Computed values

We ran scalar-relativistic r2SCAN on an isolated neutral Cr–Mo atom pair (head-on impact, CM-frame energies, lowest electronic state obtained) (remark: not checked against measurements) and found that its classical turning point at 1 eV is 1.570 Å, its classical turning point at 3 eV is 1.491 Å, its classical turning point at 10 eV is 1.359 Å, its classical turning point at 30 eV is 1.200 Å, its classical turning point at 100 eV is 0.990 Å and its classical turning point at 300 eV is 0.794 Å. We ran scalar-relativistic PBE0 on an isolated neutral Cl–Co atom pair (head-on impact, CM-frame energies, lowest electronic state obtained) (remark: not checked against measurements) and found that its classical turning point at 1000 eV is 0.4783 Å and its classical turning point at 3000 eV is 0.3214 Å.